Compound, Space group, Case, Functional, Remark, Result
gas-phase oxidative addition Pt(CH3)2(cod) + SiH2Cl2 → PtH(SiHCl2)(CH3)2(cod), -, "cod: 1,5-cyclooctadiene", transition-state theory with Eckart tunneling on PBE0-D3(BJ)//ωB97X-D3(BJ), the same calculation in ωB97M-V missed its lab check on rates; may be far slower at low pressure, decadic logarithm of the reaction rate constant in cm³ per molecule per second at 100 °C in the high-pressure limit -21.7; decadic logarithm of the reaction rate constant in cm³ per molecule per second at 200 °C in the high-pressure limit -20.5; decadic logarithm of the reaction rate constant in cm³ per molecule per second at 300 °C in the high-pressure limit -19.7; decadic logarithm of the reaction rate constant in cm³ per molecule per second at 400 °C in the high-pressure limit -19.2
RhGe, "Pnma, no. 62", "relaxed using the r2SCAN functional, b the shortest axis and c the longest", DFT-r2SCAN, -, "ballistic-limit conductance per cross-sectional area, current crossing the (111) plane 0.656 ×10¹⁵ S/m²"
an isolated pair of neutral Mn and Sb atoms, -, "lowest electronic state found, relative to the separate atoms", scalar-relativistic ωB97M-V, not checked against measurements, E_int at R = 2.2 Å 0.047 eV; E_int at R = 2.4 Å -0.450 eV
Σ5 (430)/(100)[001] asymmetric tilt grain boundary in fcc Ag, -, -, DFT-r2SCAN, this method missed its lab check, interfacial energy of the grain boundary 0.549 J/m²; interfacial excess volume per unit area 0.38 Å
amorphous SiO2 on amorphous InGaZnO4, -, In atom (bonded to 4 O at 1.95 to 2.20 Å; 3.1 Å from the defect's centre; 0.7 Å into the amorphous SiO2 from the interface) at an O vacancy with added H (charge +3; 1.2 Å into the amorphous InGaZnO4 from the interface) in a stack, DFT-HSE06, one small model of the interface; includes a wider rearrangement of the stack; atoms move off their sites; the passivant doesn't stay bonded at the defect, ground-state intrinsic atomic orbital (IAO) charge on the indium atom 1.35 e
pristine W(110), -, "(cyclopentadienyl)tris(dimethylamido)hafnium adsorbed on a full inhibitor layer of bis(dimethylamino)dimethylsilane (bound by SiMe2(NMe2)2 → SiC4H12N* + C2H6N*; 1.3 per nm²), less one molecule per cell,, 1.48 nm² supercell", optB88-vdW//r2SCAN+rVV10, not checked against measurements, "adsorption energy of the intact molecule, negative when bound -1.78 eV"
Mo(CO)(NO)* dissociation into Mo(NO)* and CO* on Mo(321), -, -, RPBE//rev-vdW-DF2, this method puts whole depositions too far uphill; a ligand is bound by another atom than usual, ΔE of reaction with adsorbates at infinite separation 0.53 eV
sinoite (Si2N2O), -, "O vacancy, lowest-energy configuration for each charge state", DD-r2SCAN, not checked against measurements, "algebraically smallest eigenvalue of Pij, the elastic dipole tensor, in the 0 charge state (positive if the crystal expands) -19.1 eV; second-largest principal component of the elastic dipole tensor for charge state 0 (positive if the defect expands the lattice) -6.0 eV; largest principal value of the elastic dipole tensor in charge state 0 (positive for lattice expansion) -3.4 eV"
free pair of neutral sodium and tellurium atoms, -, "positive sign corresponds to δ+ on Te, lowest electronic state obtained", scalar-relativistic r2SCAN, -, dipole moment with the atoms 0.7 Å apart 0.85 D; dipole moment with the atoms 0.8 Å apart -0.44 D; dipole moment with the atoms 0.9 Å apart -0.83 D; dipole moment with the atoms 1 Å apart -1.45 D; dipole moment with the atoms 1.1 Å apart -1.96 D; dipole moment with the atoms 1.2 Å apart -2.39 D
cubic BAs, F-43m, "Sb on B's site, charge 0, atom: As with 3 B at 2.03 to 2.05 Å and 1 Sb at 2.51 Å, 2.5 Å from the defect", r2SCAN ΔSCF, "such values missed their lab check; less sure, as charge may have moved towards the hole", As 3d core-level shift relative to the perfect crystal -0.14 eV; final-state contribution to the As 3d core-level shift relative to the perfect crystal -0.35 eV
β-Ga2O3, C2/m, "C on O's site next to N on O's site, in its lowest form at each charge", DFT-r2SCAN, not checked against measurements, "relaxation volume at charge -1, Fermi level at the top of the valence band 6.2 Å³; defect relaxation volume in charge state -1 at EF = E_CBM -1.0 Å³; strain derivative of the defect formation energy, dE_f/dε, for biaxial tension in the (001) plane, q = -1, EF at the VBM -258 meV/%; strain sensitivity of the charged-state formation energy at the VBM, q = -1, uniaxial tensile stress along [100], signed per unit tensile strain -84 meV/%"
diamond (111) (H-terminated apart from the reacting site), -, "reaction H(g) + Cl* → HCl(g) (abstraction by a radical) at a surface C atom, H on an adjacent C, 0.88 nm² surface cell", rev-vdW-DF2//r2SCAN+rVV10, not checked against measurements, "pre-reaction adsorption energy, negative when bound -0.05 eV; reaction energy ΔE, separated reactants → separated products -0.85 eV; energy of the adsorbed products relative to the separated reactants, before desorption -1.04 eV; desorption energy of the gas-phase product 0.19 eV"
gas-phase ligand substitution of the iridium acetylacetonate complex Ir(acac)(CO)2 with SiH2I2 yielding IrI(CO)2 and SiH2IOC(CH3)(CHC(CH3)(O)), -, acac: acetylacetonate, ωB97M-V//ωB97X-D3(BJ), -, "transmission coefficient κ (Eckart tunneling, highest TS, 100 °C) 1; transmission coefficient κ (Eckart tunneling, highest TS, 200 °C) 1; transmission coefficient κ (Eckart tunneling, highest TS, 300 °C) 1; transmission coefficient κ (Eckart tunneling, highest TS, 400 °C) 1"
"SiO2 (amorphous, surface OH: 4.1 nm⁻²)", -, "cell's unreacted O-H bonds (2, held in place) around the step O-H* + O-SiMe2(NMe2)* → (O)2SiMe2* + HNMe2 (earlier: SiMe2(NMe2)2 binds at O-H and loses NMe2 as HNMe2), cell area 1.5 nm²", PBEsol Born charges, "not checked against measurements; one small patch, and a learned potential made the glass; the product may have lower forms; rough, from few k-points", "sum of the infrared intensities of their stretching vibrations after the step, for light polarized along the surface normal 37 km/mol"
"amorphous mixed oxide of indium, gallium and zinc in the atomic proportions 1:3:6", -, "O atom (bonded to 1 Ga and 3 Zn; 3.03 Å from the defect) at an O vacancy (charge +2; the missing O was bonded to 1 Ga and 3 Zn; nearest metals Zn at 2.0 Å, Zn at 2.5 Å, Zn at 2.7 Å, Ga at 2.8 Å and Ga at 3.1 Å)", DFT-r2SCAN, "not checked against measurements; a learned potential made the glass; includes a lasting rearrangement of the glass; without the cell's charged background, about 0.2 eV higher per unit of positive charge; with the core hole its sign may differ", initial-state O 1s core-level binding energy shift relative to the O average in the defect-free film 0.60 eV; initial-state O 1s core-level shift (CLS) from the same atom's binding energy in the pristine structure 0.31 eV
rutile SnO2, -, "N–vacancy complex (N_O–V_O), charge +1, atom: O with 3 Sn at 2.04 to 2.10 Å, 2.8 Å from the defect", HSE06 ΔSCF on r2SCAN geometries, such values missed their lab check, O 1s core-level shift relative to the perfect crystal 0.63 eV
dissociation of adsorbed AlClI3 into AlClI2* and I* on Al-terminated Al3Ta(110), -, -, harmonic transition-state theory on optB88-vdW//rev-vdW-DF2, the same calculation in rev-vdW-DF2 missed its lab check on barriers, "common logarithm of the rate constant of the back reaction in s⁻¹ per site, at 300 °C and unit coverages 5.8"
pristine Ru(0001), -, "reaction Hf(NO3)4 → HfN4O12* (with its ring open) at a full inhibitor layer of acetylacetone (enol) (bound by Hacac → C5H7O2* + ½ H2; 2.5 per nm²), 1.57 nm² supercell, gas pressure 10 Pa", transition-state theory on rev-vdW-DF2//r2SCAN+rVV10, "not checked against measurements; from a constrained structure, not a true saddle; the adsorbed precursor is ionized, so this holds only at about one per cell; the inhibitors move aside, over an unknown barrier; the rate leaves out the wait in a deeper state, so may be far too fast; the top may be a constrained point on the way into the layer; with estimated vibrations", "Arrhenius activation energy Ea with the adsorbed state as initial state, T = 250 °C 0.87 eV; log10 of the first-order rate constant for reaction of the adsorbed species, in s⁻¹, at 250 °C 3.6"
gas-phase reaction Al(C2H5)2(hfac) → AlH(C2H5)(hfac) + C2H4, -, hfac: hexafluoroacetylacetonate, CCSD(T)//PBE0-D3(BJ), not checked against measurements, reaction enthalpy at 298 K 120.1 kJ/mol
free pair of neutral indium and thallium atoms, -, "state: lowest found, energy reference: free atoms", scalar-relativistic Hartree-Fock, not checked against measurements, E_int at R = 0.9 Å 534.9 eV; E_int at R = 1 Å 343.0 eV; E_int at R = 1.1 Å 225.8 eV
reaction between neutral C3H4N2 and the [Cu(C3H4N2)(H2O)2]⁺ cation in water that yields [Cu(C3H4N2)2]⁺ and releases 2 H2O, -, "ligand, in any protonation state: imidazole", DLPNO-CCSD(T)/CBS//B3LYP-D4 plus ωB97M-V/SMD solvation with no outer waters, the same calculation in ωB97M-V/SMD missed its lab check; the method's mean absolute error on like measurements is 9.5 log units, log10 of the stability constant at 25 °C 9.5
4H-SiC, -, "Rh at the C position, 1×10²⁰ cm⁻³ defects of charge +1 on quasi-cubic C sites of the 4H lattice, at 300 K within the RTA, ignoring scattering by free carriers", r2SCAN + T-matrix and Boltzmann transport, this method missed its lab check on dopants that give free carriers; the defect's scattering is probably a little low, upper cutoff frequency for 50% of the cumulative phonon thermal conductivity 3.3 THz; MFP at the 50% point of the phonon thermal conductivity accumulation function 240 nm
non-ferroelectric orthorhombic HfO2 with Pbcn symmetry, -, "+2% biaxial strain relative to the polar phase's (001) plane, lowest-energy orientation for this phase", DFT (LDA), not checked against measurements, "energy difference from the polar Pca2_1 film, E − E_film(Pca2_1) 169.2 meV per formula unit"
Au on Mo's site in free-standing monolayer 2H-MoSe2, -, -, DFT-HSE06, "the spin is unsure; may be a broken-symmetry spin state; such sites, shapes and spins missed their lab check", N_↑ − N_↓ (q = +1) 0.0 μB; N_↑ − N_↓ (q = -1) 0.0 μB
wurtzite GaN with B on 2.08% of the cation sites, -, "stress-free, one quasi-random Ga47BN48 cell", DFT-HSE06, not checked against measurements, "longitudinal bulk acoustic wave velocity along the c axis, open circuit 8.22 km/s"
SiH3(NiPr2) adsorbed on monolayer WSe2 (freestanding), -, "adsorbed as the whole molecule, 0.66 per square nanometre", r2SCAN+rVV10, -, minimum non-bonding separation of adsorbate H from surface Se 3.07 Å
freestanding (-111)-oriented monoclinic ZrO2 (P21/c) thin film with a thickness of 5 cation layers, -, after adsorption of 3 NH3 per 44 Å² on each of the two surfaces, one-shot HSE06 on r2SCAN+rVV10 orbitals and geometries, not checked against measurements; sensitive to the arrangement of H; the k-mesh can miss a band edge, ionization energy averaged over both surfaces 5.23 eV; electron affinity averaged over both surfaces 0.76 eV; theoretical VBM–CBM gap (counting any surface states) 4.5 eV
CH3CH(C)NCHC* + O* -> CH3C(C)NCHC* + OH* on Ni (111), -, -, rev-vdW-DF2, not checked against measurements, ΔE of reaction with adsorbates at infinite separation -0.26 eV
"one Ni atom on free-standing pristine monolayer 1H-WSe2, at 4% biaxial tension", -, -, r2SCAN+rVV10, this method missed its lab check, "binding strength at the deepest site, measured from the isolated atom (positive if bound) 3.42 eV; energy of the transition state for crossing the sheet, with the free atom as zero -2.47 eV; adsorption energy at the most stable site relative to bulk Ni, negative if more stable than the bulk 1.43 eV; transition-state energy for passing through the sheet, relative to bulk Ni 2.38 eV"
YF3 (010) surface, -, "reaction YCl2* + F* + HCl(g) → YCl3* + HF(g) at a top Y atom (originally bonded to 8 F), 1.66 nm² surface cell", RPBE//r2SCAN+rVV10, not checked against measurements, energy of reaction for ligand uptake 0.37 eV
a Se vacancy near the interface of amorphous HfO2 on monolayer WSe2, -, "1.6 Å into the monolayer WSe2 from interface 1, at a site bonded to 3 W", HSE06+D3(BJ), one site in one model; this method missed its lab check, "ε(-1/-2) − E_VBM, a-HfO2 4.02 eV; depth of the (-1/-2) defect level below the conduction band edge of amorphous HfO2 1.54 eV"
Zr, "P6_3/mmc, no. 194", interstitial Ni (Ni_i) diffusion, PBEsol on r2SCAN geometries, not checked against measurements; activation energies built on it missed their lab check, activation energy for migration in three dimensions 0.27 eV